Relaxed structures from a DFT study of these cases:
- a Si dangling bond (backed by three N) with P in place of the Si near the interface of SiO2 on Si3N4 (model 2)
- a Si dangling bond (backed by three N) near the interface of SiO2 on Si3N4 (model 2)

They can include metastable forms and reference structures, such as a clean host or a free molecule. Learned potentials proposed many of the starting structures, and made any amorphous part.

A periodic cell (H16N81O72PSi93), relaxed in HSE06:
263
Lattice="11.3 0 0 0 11.3 0 -0.2279 0.9257 25.4412" pbc="T T T"
Si 1.518 0.662 0.146
O 9.859 2.138 0.101
O 3.109 3.389 0.136
O 10.492 9.267 0.118
H 6.305 5.017 0.377
H 2.431 9.172 0.687
N 7.23 5.169 0.757
O 10.675 6.543 0.829
Si 8.712 1.289 0.901
N 2.089 5.813 0.869
H 7.611 8.988 0.924
O 2.913 0.932 0.974
N 0.331 0.159 1.246
H 2.622 6.624 1.161
N 6.968 8.278 1.227
Si 0.233 9.709 1.294
N 7.341 2.343 1.354
Si 3.095 2.469 1.477
N 1.834 9.101 1.501
N 9.582 4.225 1.557
Si 7.306 6.616 1.661
Si 7.881 3.949 1.793
H 5.662 0.435 1.908
N 1.575 2.992 2.221
Si 1.723 4.804 2.211
Si 10.184 5.736 2.172
Si 6.011 1.781 2.399
N 9.216 0.841 2.506
N 4.49 2.726 2.487
N 5.852 6.654 2.527
Si 5.867 8.34 2.547
N 8.727 6.502 2.748
Si 10.803 0.193 2.772
N 10.802 9.772 2.828
N 4.311 8.904 2.932
N 0.362 5.538 3.042
Si 2.675 9.313 3.011
H 5.346 6.011 3.1
H 10.132 9.133 3.222
H 2.705 0.374 3.269
N 7.485 4.254 3.488
N 2.755 4.876 3.579
N 2.816 10.852 3.832
Si 1.106 2.446 3.893
Si 3.791 3.515 3.933
Si 8.458 1.232 4.004
N 6.792 1.736 3.971
N 0.27 0.941 4.115
N 6.46 8.924 4.107
Si 8.161 5.668 4.168
N 1.952 8.289 4.191
H 0.998 8.608 4.348
Si 1.214 5.072 4.489
N 2.664 2.4 4.597
Si 4.801 8.798 4.61
Si 6.711 3.331 4.722
N 0.346 3.63 4.909
N 9.177 2.443 5.057
N 5.052 3.756 5.064
N 9.564 5.455 5.196
N 7.018 6.419 5.229
N 4.243 7.213 5.197
N 8.843 11.267 5.187
Si 7.308 8.125 5.338
Si 2.583 7.423 5.505
N 8.991 8.239 5.525
Si 3.337 11.14 5.464
Si 10.072 3.836 5.618
Si 0.412 0.271 5.779
N 1.754 5.916 5.805
N 4.246 9.784 5.867
N 11.192 9.905 5.931
Si 9.449 9.845 5.955
Si 5.53 6.706 6.15
N 4.269 1.107 6.217
Si 2.837 2.031 6.248
N 1.965 0.505 6.347
Si 9.204 1.265 6.296
N 7.35 3.797 6.27
Si 9.557 6.779 6.372
N 6.241 8.227 6.711
Si 4.865 3.857 6.819
N 10.761 1.159 6.924
N 11.006 7.206 7.15
N 2.05 8.031 7.064
Si 0.503 8.8 7.143
N 3.191 3.478 7.158
Si 5.32 9.579 7.232
N 5.461 5.458 7.3
Si 1.256 6.458 7.324
N 10.163 3.809 7.424
Si 7.207 5.178 7.353
N 8.783 10.035 7.523
N 6.131 11.061 7.514
N 8.577 6.177 7.647
Si 5.027 1.069 7.729
N 8.201 1.441 7.651
Si 7.299 2.854 7.74
N 5.629 2.65 7.83
Si 10.832 2.372 8.135
Si 7.693 11.166 8.138
H 9.083 9.352 8.205
N 1.13 2.65 8.623
Si 2.364 3.802 8.607
Si 9.27 4.844 8.573
N 0.083 9.504 8.613
H 11.136 10.482 8.576
N 7.705 4.149 8.749
N 1.814 5.483 8.666
N 4.61 9.364 8.735
H 4.133 8.478 8.94
N 4.263 0.803 9.291
H 7.724 11.001 9.564
N 10.375 1.907 9.829
N 10.087 5.272 10.015
Si 4.498 10.523 9.955
N 3.215 3.429 10.133
Si 2.199 6.408 10.06
N 3.683 7.28 10.053
Si 0.733 2.174 10.234
Si 0.012 8.828 10.169
H 4.567 6.85 10.284
N 1.348 7.836 10.418
Si 3.571 1.776 10.52
N 9.73 8.147 10.653
N 1.951 1.158 10.8
N 3.081 10.075 10.932
Si 9.6 6.518 11.079
Si 2.886 8.405 11.108
N 0.235 10.188 11.147
N 5.761 10.717 11.148
N 7.871 1.554 11.234
N 0.712 3.534 11.242
P 8.168 8.695 11.3
Si 9.523 1.986 11.377
H 7.261 2.351 11.372
Si 2.294 3.983 11.513
Si 10.7 4.522 11.501
N 8.61 10.307 11.471
Si 1.721 10.969 11.548
N 2.252 5.629 11.588
O 8.045 6.22 11.61
Si 7.286 11.347 11.736
Si 10.164 10.618 12.031
N 4.418 1.616 12.103
N 9.531 3.501 12.184
N 10.712 6.047 12.342
N 10.442 0.97 12.426
O 4.645 5.374 12.414
Si 5.104 11.375 12.586
N 3.242 7.876 12.692
Si 3.268 6.195 12.835
O 2.681 3.391 12.955
O 7.045 3.925 12.958
N 8.238 8.239 13.024
Si 7.82 6.569 13.227
N 1.569 11.223 13.291
Si 5.744 4.766 13.426
H 3.602 8.523 13.374
N 6.636 11.4 13.376
Si 3.93 2.551 13.494
Si 8.584 3.898 13.538
O 4.075 10.52 13.472
N 10.337 10.133 13.664
Si -0.038 11.577 13.818
O 6.385 6.198 13.924
N 8.875 5.497 14.12
Si 10.407 6.277 14.057
O 4.948 3.593 14.234
Si 9.201 9.04 14.24
Si 2.911 11.288 14.308
O 2.892 5.772 14.354
O 3.465 1.49 14.611
O 8.78 2.808 14.73
O 10.082 7.745 14.732
O 0.326 5.7 14.941
Si 6.936 10.995 15.023
O 8.165 9.903 15.193
O 0.077 0.892 15.277
Si 1.822 5.566 15.545
O 5.621 10.32 15.707
O 2.896 10.547 15.735
O 7.174 1.081 15.867
Si 8.293 2.212 16.165
O 1.884 4.074 16.172
Si 4.262 10.15 16.55
O 2.185 6.668 16.675
Si 10.979 0.875 16.849
O 9.439 1.349 16.936
O 4.049 8.604 16.932
O 7.827 3.508 17.054
O 3.051 2.049 17.35
Si 1.794 3.047 17.413
O 9.009 5.963 17.42
O 0.491 2.103 17.481
O 10.666 8.086 17.545
O 0.055 10.712 17.483
Si 2.961 7.671 17.679
Si 7.898 4.873 17.948
O 4.338 11.082 17.863
O 6.408 5.545 18.07
Si 0.245 9.27 18.247
Si 10.097 6.772 18.323
O 1.796 8.678 18.314
Si 3.77 1.149 18.471
O 3.947 6.768 18.647
O 1.784 3.88 18.789
O 0.081 5.878 18.775
O 4.971 2.056 19.053
Si 5.257 5.937 19.174
O 8.482 4.543 19.415
O 2.731 0.814 19.685
Si 0.83 4.783 19.718
O 9.391 7.31 19.686
O 10.861 9.473 19.727
O 4.693 4.561 19.82
O 8.776 2.108 20.12
Si 4.956 3.062 20.32
O 10.923 3.863 20.334
Si 9.32 3.635 20.444
O 6.007 6.731 20.382
Si 9.875 8.526 20.635
O 1.877 5.436 20.77
O 6.438 11.759 20.794
Si 7.48 1.688 21.003
O 6.428 2.948 21
Si 2.948 1.144 21.26
O 3.742 2.583 21.314
O 8.535 9.192 21.264
O 8.891 4.01 21.947
O 10.785 7.968 21.851
O 3.982 11.346 21.875
Si 5.909 6.506 21.993
O 1.531 1.101 22.051
Si 2.659 6.038 22.078
Si 5.569 11.326 22.133
O 4.283 6.256 22.209
O 2.104 7.551 22.176
O 8.163 1.322 22.434
O 6.108 9.862 22.412
Si 7.526 9.111 22.549
O 6.63 5.205 22.593
O 1.117 9.924 22.576
O 6.878 7.625 22.711
Si 0.816 8.354 22.68
Si 0.795 11.401 23.12
Si 7.915 4.433 23.168
O 2.143 5.058 23.256
O 10.485 11.544 23.374
O 5.875 0.946 23.455
Si 7.337 1.578 23.806
O 8.389 9.82 23.757
O 7.243 3.174 23.947
O 8.889 5.186 24.213
O 0.582 7.978 24.218
Si 9.357 10.963 24.443
O 1.044 2.839 24.566
Si 1.564 4.385 24.596
O 1.505 11.623 24.571
N 0.149 5.263 25.084
N 8.248 12.205 25.121
Si 9.859 4.667 25.428
Si 0.425 6.943 25.416

A periodic cell (H16N81O72PSi93, charge -1, net moment 1 μB), relaxed in HSE06:
263
Lattice="11.3 0 0 0 11.3 0 -0.2279 0.9257 25.4412" pbc="T T T"
Si 1.515 0.674 0.141
O 9.856 2.157 0.084
O 3.103 3.398 0.132
O 10.494 9.277 0.112
H 6.307 5.044 0.375
H 2.429 9.194 0.684
N 7.235 5.193 0.751
O 10.68 6.557 0.826
Si 8.711 1.311 0.889
N 2.092 5.821 0.874
H 7.62 9.008 0.926
O 2.909 0.946 0.967
N 0.327 0.172 1.238
H 2.619 6.634 1.171
N 6.974 8.297 1.224
N 7.339 2.365 1.343
Si 0.232 9.723 1.29
Si 3.089 2.482 1.476
N 9.581 4.242 1.548
N 1.833 9.117 1.498
Si 7.31 6.636 1.662
Si 7.88 3.97 1.789
H 5.663 0.456 1.898
N 1.569 3.006 2.219
Si 1.72 4.815 2.217
Si 10.186 5.75 2.17
Si 6.009 1.802 2.393
N 9.219 0.87 2.489
N 4.485 2.741 2.481
N 5.849 6.674 2.515
Si 5.871 8.362 2.544
N 8.732 6.518 2.746
Si 10.799 0.212 2.766
N 10.795 9.791 2.819
N 4.315 8.926 2.927
N 0.359 5.55 3.043
Si 2.677 9.323 3.009
H 5.361 6.038 3.111
H 10.14 9.148 3.229
H 2.61 0.384 3.303
N 7.485 4.278 3.481
N 2.751 4.887 3.58
N 2.81 10.858 3.834
Si 1.099 2.465 3.897
Si 3.786 3.525 3.934
Si 8.463 1.266 3.988
N 6.793 1.761 3.959
N 0.272 0.958 4.104
N 6.466 8.944 4.101
Si 8.169 5.685 4.173
N 1.954 8.281 4.173
H 1.003 8.603 4.337
Si 1.21 5.083 4.496
N 2.659 2.411 4.595
Si 4.807 8.812 4.609
Si 6.708 3.355 4.717
N 0.342 3.646 4.916
N 9.179 2.475 5.04
N 5.046 3.769 5.059
N 8.861 11.294 5.145
N 9.568 5.477 5.203
N 7.019 6.442 5.214
N 4.25 7.222 5.177
Si 7.313 8.145 5.336
Si 2.589 7.424 5.494
N 8.995 8.259 5.528
Si 3.333 11.148 5.467
Si 10.068 3.858 5.64
Si 0.408 0.289 5.776
N 1.761 5.921 5.807
N 4.243 9.792 5.862
Si 9.458 9.874 5.928
N 11.201 9.918 5.902
Si 5.532 6.72 6.139
N 4.262 1.115 6.219
Si 2.832 2.039 6.25
N 1.96 0.515 6.341
Si 9.208 1.287 6.272
N 7.347 3.828 6.257
Si 9.56 6.798 6.388
N 6.238 8.242 6.699
Si 4.853 3.869 6.818
N 10.76 1.189 6.907
N 2.065 8.038 7.045
N 11.02 7.222 7.146
Si 0.52 8.815 7.119
N 3.181 3.483 7.158
Si 5.32 9.592 7.234
N 5.453 5.474 7.286
Si 1.272 6.466 7.334
N 10.151 3.83 7.447
Si 7.201 5.198 7.356
N 8.802 10.114 7.478
N 6.127 11.076 7.492
N 8.19 1.479 7.601
Si 5.018 1.075 7.739
Si 7.287 2.879 7.725
N 8.569 6.198 7.652
N 5.62 2.66 7.815
Si 7.689 11.213 8.111
Si 10.816 2.381 8.155
H 9.067 9.43 8.179
N 1.123 2.635 8.627
Si 2.358 3.784 8.621
Si 9.244 4.868 8.617
N 0.144 9.523 8.588
H -0.044 10.513 8.597
N 7.675 4.169 8.739
N 1.838 5.48 8.666
N 4.619 9.369 8.734
H 4.185 8.462 8.952
N 4.271 0.794 9.302
H 7.705 11.196 9.541
N 10.36 1.905 9.835
Si 4.514 10.514 9.975
N 3.208 3.399 10.138
N 9.977 5.283 10.087
Si 2.274 6.387 10.063
N 3.764 7.254 10.052
Si 0.099 8.785 10.122
Si 0.717 2.169 10.252
H 4.642 6.824 10.308
P 8.316 8.869 10.322
N 1.436 7.817 10.398
Si 3.56 1.745 10.544
N 9.829 8.081 10.501
N 1.931 1.136 10.818
N 3.097 10.062 10.941
Si 2.957 8.383 11.115
N 0.25 10.117 11.143
N 0.7 3.57 11.21
Si 9.51 6.557 11.197
N 5.776 10.668 11.162
N 7.873 1.482 11.305
N 8.619 10.206 11.32
Si 9.518 1.936 11.416
Si 2.286 3.974 11.517
Si 10.664 4.535 11.523
H 7.263 2.253 11.557
N 2.314 5.618 11.592
Si 1.708 10.93 11.561
O 8.005 6.325 11.798
Si 7.325 11.23 11.768
Si 10.134 10.488 12.009
N 4.412 1.559 12.118
N 9.558 3.456 12.229
N 10.443 0.869 12.393
O 4.703 5.299 12.426
N 10.698 6.056 12.375
Si 5.14 11.327 12.613
N 3.343 7.842 12.685
Si 3.353 6.159 12.838
O 2.664 3.349 12.945
O 7.072 3.833 13.001
N 1.547 11.135 13.307
H 3.719 8.486 13.362
N 6.677 11.32 13.404
Si 3.899 2.492 13.498
Si 5.769 4.666 13.474
Si 7.751 6.636 13.46
O 4.089 10.492 13.494
Si 8.613 3.895 13.583
N 7.933 8.239 13.595
N 10.261 10.055 13.644
Si -0.088 11.469 13.807
O 6.351 6.025 14.115
Si 10.409 6.28 14.106
O 4.931 3.496 14.246
N 8.894 5.471 14.199
Si 2.895 11.23 14.313
O 2.935 5.752 14.351
Si 9.143 8.982 14.394
O 3.394 1.449 14.613
O 8.827 2.787 14.767
O 10.232 7.755 14.787
O 0.356 5.636 14.932
Si 7.007 10.989 15.081
O 0.017 0.809 15.262
O 8.343 10.101 15.4
Si 1.848 5.553 15.527
O 5.672 10.302 15.743
O 2.923 10.504 15.75
O 7.125 1.132 15.881
Si 8.288 2.211 16.181
O 1.945 4.072 16.181
Si 4.302 10.13 16.554
O 2.196 6.668 16.659
Si 10.951 0.855 16.834
O 9.424 1.352 16.982
O 4.08 8.589 16.963
O 7.824 3.513 17.072
O 3.061 2.029 17.358
O 0.498 2.09 17.418
Si 1.803 3.028 17.393
O 9.004 5.973 17.439
O 0.056 10.716 17.515
O 10.661 8.091 17.572
Si 2.964 7.665 17.67
Si 7.892 4.879 17.945
O 4.354 11.063 17.875
O 6.402 5.551 18.076
Si 10.099 6.772 18.332
O 1.799 8.67 18.317
Si 0.252 9.271 18.257
Si 3.782 1.129 18.469
O 3.927 6.752 18.66
O 1.768 3.842 18.787
O 0.084 5.87 18.774
O 4.974 2.045 19.064
Si 5.248 5.937 19.17
O 8.466 4.551 19.425
O 2.741 0.798 19.69
Si 0.828 4.766 19.704
O 9.406 7.297 19.712
O 4.696 4.559 19.83
O 10.879 9.466 19.752
O 8.771 2.11 20.122
Si 4.954 3.058 20.319
O 10.916 3.861 20.336
Si 9.312 3.64 20.438
O 5.997 6.738 20.381
Si 9.879 8.526 20.644
O 1.878 5.418 20.761
O 6.439 11.754 20.801
Si 7.478 1.687 21.002
O 6.423 2.943 21.011
Si 2.95 1.142 21.257
O 3.74 2.582 21.317
O 8.532 9.195 21.264
O 8.889 4.012 21.947
O 10.768 7.981 21.886
O 3.981 11.348 21.89
O 1.531 1.105 22.047
Si 5.902 6.511 21.987
Si 2.653 6.035 22.062
Si 5.568 11.329 22.139
O 4.276 6.262 22.209
O 2.091 7.546 22.156
O 8.163 1.322 22.434
O 6.106 9.866 22.426
Si 7.525 9.114 22.548
O 6.624 5.21 22.591
O 1.129 9.929 22.578
O 6.873 7.628 22.708
Si 0.818 8.36 22.682
Si 0.797 11.406 23.115
Si 7.911 4.441 23.161
O 2.141 5.064 23.25
O 10.486 11.546 23.367
O 5.876 0.952 23.46
Si 7.338 1.586 23.802
O 8.389 9.825 23.757
O 7.243 3.181 23.945
O 8.883 5.203 24.205
O 0.61 7.993 24.226
Si 9.357 10.971 24.438
O 1.038 2.85 24.559
Si 1.56 4.395 24.591
O 1.505 11.634 24.567
N 8.252 0.917 25.116
N 0.148 5.278 25.074
Si 9.856 4.686 25.418
Si 0.432 6.954 25.418

A periodic cell (H16N81O72PSi93, charge -2), relaxed in HSE06:
263
Lattice="11.3 0 0 0 11.3 0 -0.2279 0.9257 25.4412" pbc="T T T"
O 9.841 2.194 0.018
Si 1.514 0.695 0.13
O 3.094 3.416 0.134
O 10.505 9.293 0.087
H 6.285 5.069 0.422
H 2.434 9.244 0.688
N 7.228 5.212 0.762
O 10.675 6.573 0.83
O 2.917 0.964 0.928
Si 8.715 1.359 0.867
N 2.087 5.838 0.879
H 7.659 9.019 0.98
N 0.325 0.189 1.22
H 2.591 6.66 1.194
N 6.99 8.314 1.239
N 7.327 2.39 1.317
Si 0.234 9.746 1.279
Si 3.089 2.485 1.48
N 9.575 4.26 1.527
N 1.833 9.133 1.495
Si 7.313 6.648 1.685
Si 7.876 3.981 1.794
H 5.665 0.473 1.874
N 1.565 3.017 2.209
Si 1.721 4.823 2.222
Si 10.182 5.757 2.175
N 9.246 0.97 2.449
Si 6.011 1.811 2.389
N 4.488 2.756 2.474
N 5.835 6.694 2.509
Si 5.879 8.382 2.555
Si 10.775 0.24 2.754
N 8.734 6.522 2.765
N 10.768 9.817 2.787
N 4.326 8.958 2.94
N 0.352 5.551 3.042
Si 2.681 9.328 3.013
H 5.354 6.066 3.122
H 10.128 9.172 3.215
N 7.502 4.273 3.49
H 2.078 0.22 3.596
N 2.745 4.893 3.581
N 2.813 10.869 3.821
N 6.804 1.76 3.943
Si 1.1 2.478 3.894
Si 3.794 3.536 3.933
Si 8.497 1.287 3.991
N 0.315 0.95 4.074
N 1.953 8.241 4.14
N 6.477 8.945 4.11
Si 8.181 5.675 4.198
H 1.008 8.572 4.323
Si 1.185 5.069 4.503
N 2.658 2.439 4.593
Si 4.818 8.813 4.617
Si 6.735 3.338 4.733
N 0.308 3.634 4.908
N 8.964 11.231 4.932
N 9.134 2.392 5.145
N 5.061 3.772 5.053
N 9.563 5.444 5.227
N 7.018 6.448 5.217
N 4.256 7.226 5.17
Si 7.323 8.148 5.349
Si 2.59 7.408 5.478
Si 3.347 11.155 5.452
N 8.996 8.249 5.577
Si 10.027 3.784 5.678
Si 0.408 0.291 5.779
N 1.772 5.901 5.803
N 4.26 9.805 5.854
Si 9.49 9.871 5.868
N 11.242 9.899 5.868
Si 5.533 6.727 6.139
N 4.271 1.124 6.211
Si 2.838 2.045 6.238
N 1.973 0.521 6.311
N 7.335 3.856 6.277
Si 9.152 1 6.375
Si 9.568 6.777 6.406
N 6.241 8.251 6.703
Si 4.854 3.88 6.812
N 10.779 1.214 6.875
N 2.075 8.025 7.032
N 11.036 7.199 7.133
Si 0.527 8.807 7.106
N 3.179 3.485 7.15
Si 5.328 9.61 7.227
N 5.438 5.492 7.291
Si 1.282 6.455 7.326
N 8.941 10.535 7.282
Si 7.19 5.224 7.378
N 10.142 3.834 7.479
N 6.134 11.088 7.486
Si 5.028 1.087 7.731
N 8.18 1.538 7.692
Si 7.277 2.914 7.748
N 8.57 6.207 7.673
N 5.608 2.679 7.821
Si 10.797 2.362 8.14
Si 7.704 11.238 8.108
H 10.945 10.375 8.51
N 1.114 2.631 8.622
Si 2.353 3.773 8.611
Si 9.233 4.865 8.631
N 0.18 9.519 8.581
N 1.852 5.474 8.663
N 4.619 9.375 8.722
N 7.644 4.208 8.767
H 4.203 8.46 8.938
H 8.942 9.452 9.035
N 4.282 0.794 9.3
H 7.633 11.037 9.529
N 10.364 1.883 9.839
Si 2.305 6.381 10.049
Si 4.521 10.513 9.967
N 3.207 3.39 10.134
N 9.965 5.26 10.11
N 3.799 7.243 10.052
Si 0.128 8.771 10.107
Si 0.718 2.155 10.239
P 8.419 8.856 10.194
H 4.683 6.82 10.298
N 1.477 7.816 10.377
Si 3.562 1.738 10.539
N 9.889 8.039 10.533
N 1.937 1.129 10.82
N 3.111 10.058 10.943
Si 2.985 8.378 11.103
N 0.264 10.094 11.146
N 0.702 3.55 11.214
Si 9.525 6.538 11.221
N 5.774 10.651 11.164
N 7.875 1.441 11.29
N 8.632 10.165 11.299
Si 9.517 1.904 11.406
H 7.258 2.205 11.54
Si 2.285 3.966 11.508
Si 10.661 4.503 11.527
N 2.328 5.611 11.582
Si 1.713 10.917 11.551
Si 7.34 11.177 11.744
O 8.021 6.343 11.839
Si 10.136 10.456 11.992
N 4.419 1.554 12.119
N 9.556 3.423 12.234
N 10.438 0.841 12.393
O 4.715 5.291 12.433
N 10.709 6.015 12.396
Si 5.156 11.323 12.61
N 3.359 7.836 12.679
Si 3.362 6.152 12.826
O 2.672 3.352 12.942
O 7.074 3.816 13.007
N 1.55 11.118 13.304
H 3.742 8.478 13.353
N 6.696 11.3 13.396
Si 3.898 2.484 13.493
Si 5.772 4.648 13.482
Si 7.751 6.623 13.496
O 4.104 10.495 13.502
Si 8.616 3.876 13.581
N 10.264 10.024 13.633
N 7.893 8.224 13.682
Si -0.092 11.442 13.793
O 6.353 5.995 14.145
Si 10.413 6.252 14.114
N 8.897 5.447 14.218
O 4.93 3.482 14.253
O 2.934 5.754 14.344
Si 2.897 11.225 14.304
Si 9.146 8.968 14.404
O 3.381 1.448 14.611
O 8.831 2.772 14.773
O 10.241 7.733 14.783
O 0.355 5.615 14.958
Si 7.024 10.978 15.07
O 0.003 0.787 15.252
O 8.373 10.116 15.411
Si 1.856 5.55 15.522
O 5.691 10.289 15.744
O 2.933 10.503 15.748
O 7.125 1.123 15.882
Si 8.287 2.201 16.18
O 1.971 4.072 16.184
Si 4.316 10.128 16.543
O 2.201 6.669 16.654
Si 10.948 0.85 16.82
O 9.424 1.351 16.992
O 4.087 8.59 16.962
O 7.823 3.507 17.074
O 3.063 2.022 17.354
O 0.502 2.088 17.396
Si 1.808 3.023 17.386
O 9.004 5.976 17.434
O 0.06 10.717 17.516
O 10.662 8.093 17.569
Si 2.967 7.667 17.661
Si 7.893 4.879 17.935
O 4.369 11.061 17.868
O 6.403 5.552 18.069
Si 10.101 6.771 18.326
O 1.801 8.671 18.312
Si 0.254 9.273 18.253
Si 3.79 1.124 18.461
O 3.926 6.754 18.654
O 1.765 3.833 18.785
O 0.086 5.868 18.765
O 4.977 2.05 19.053
Si 5.249 5.942 19.161
O 8.467 4.559 19.418
O 2.752 0.79 19.681
Si 0.83 4.766 19.698
O 9.412 7.296 19.709
O 10.881 9.465 19.748
O 4.695 4.565 19.821
O 8.77 2.119 20.112
Si 4.953 3.064 20.307
O 10.915 3.865 20.33
Si 9.311 3.648 20.432
O 5.995 6.751 20.367
Si 9.88 8.528 20.642
O 1.878 5.424 20.753
O 6.436 11.765 20.792
Si 7.476 1.697 20.993
O 6.422 2.953 20.997
Si 2.95 1.145 21.248
O 3.739 2.586 21.303
O 8.53 9.199 21.253
O 8.888 4.023 21.938
O 10.763 7.989 21.889
O 3.981 11.356 21.887
O 1.528 1.111 22.026
Si 5.898 6.526 21.975
Si 2.648 6.044 22.059
Si 5.57 11.342 22.134
O 4.272 6.281 22.194
O 2.08 7.554 22.15
O 8.161 1.335 22.422
O 6.106 9.877 22.415
Si 7.527 9.127 22.543
O 6.619 5.221 22.564
O 1.123 9.94 22.566
O 6.87 7.641 22.697
Si 0.813 8.372 22.686
Si 7.908 4.462 23.15
Si 0.793 11.419 23.106
O 2.145 5.073 23.245
O 10.482 11.563 23.345
O 5.878 0.967 23.45
O 8.39 9.845 23.742
Si 7.34 1.604 23.794
O 7.235 3.2 23.921
O 8.87 5.248 24.18
O 0.61 8.014 24.23
Si 9.359 10.993 24.43
O 1.031 2.869 24.543
O 1.505 11.654 24.548
Si 1.556 4.411 24.593
N 8.257 0.941 25.102
N 0.142 5.305 25.052
Si 9.846 4.722 25.395
Si 0.429 6.974 25.425
